Computed values

Crystal & Case & Method & Zr-O Wiberg bond order (bond to the leaving group) & Intrinsic atomic orbital charge on the central Zr [e] & Intrinsic atomic orbital charge on the leaving O [e] \\
\hline
fifth transition state in the aqueous cleavage of the Zr-O bond of Zr(OH)3-OZr(OH)3 (a cluster model of ZrO2) by two HF & 3 further explicit waters, etchant at 1 mol/L, its parts already together, a path on which the metal first binds the new group; at this point: Zr-O breaks & ωB97M-V/SMD//B3LYP-D4 & 0.06 & 1.85 & -0.70 \\
hydrolysis TS of the Zr-O bond in the ZrO₂ cluster model Zr(OH)₃-OZr(OH)₃, solvated in water & 6 further explicit waters, in pure water, hydrolysis; at this point: Zr-O breaks & ωB97M-V/SMD//B3LYP-D4 & 0.05 & 1.79 & -0.72 \\
second intermediate in the aqueous cleavage of the Zr-O bond of Zr(OSiH3)2(OH)-OSiH3 (a cluster model of a silicate of Zr) by H2O2 (keeping its O-O bond) & 3 further explicit waters, etchant at 1 mol/L, a path on which the metal first binds the new group; at this point: with the bond whole and a new group other than water on the metal & ωB97M-V/SMD//B3LYP-D4 & 0.72 & 1.72 & -0.94 \\